According to r2SCAN+rVV10, a Pca2_1 Hf0.5Zr0.5O2 (010) slab in vacuum (6 cation layers) (polar axis c, Hf and Zr in alternate planes, with 1 × (3 O replaced by 2 N) on each face per 27 Å² cell) (remark: the same calculation in HSE06 missed its lab check; the k-mesh can miss a band edge) has an ionisation energy (from the bulk band edge, face with the higher vacuum level) of 7.42 eV and an ionisation energy (from the bulk band edge, face with the lower vacuum level) of 6.04 eV. According to r2SCAN+rVV10, a Pca2_1 HfO2 (111) slab in vacuum (5 cation layers) (polar axis along c, under +1.5% biaxial strain, 1 OH⁻ adsorbed on the positive surface and 1 H⁺ on the negative surface per 46 Å² cell) (remark: not checked against measurements; sensitive to the arrangement of H; the k-mesh can miss a band edge) has an ionisation energy (polarization's positive face) of 6.79 eV, an ionisation energy (polarization's negative face) of 6.17 eV, an electron affinity (polarization's positive face) of 2.24 eV, an electron affinity (polarization's negative face) of 1.62 eV and a calculated band gap (counting any surface states) of 4.5 eV. According to one-shot HSE06 on r2SCAN+rVV10 orbitals and geometries, a free-standing (010) slab of monoclinic (P21/c) ZrO2 with 6 cation layers (each surface carrying 2 added HF per 27 Å²) (remark: not checked against measurements; sensitive to the arrangement of H; the k-mesh can miss a band edge) has an ionisation energy (mean of both faces) of 8.43 eV, an electron affinity (mean of both faces) of 2.94 eV and a calculated band gap (counting any surface states) of 5.5 eV.